{"compound": "Mg₂NF(001) on a t-ZrO₂(001) substrate", "method": "r2SCAN+rVV10 with HSE06 band edges", "valence-band offset (Mg₂NF minus ZrO₂) [eV]": 3.93, "conduction-band offset (Mg₂NF minus ZrO₂) [eV]": 1.91}